Computed values

## Mg₆Li₇(112̄0) surface in R3̄m, rhombohedral
DFT (r2SCAN) results
Ead (intact H₂, r2SCAN): -0.07 eV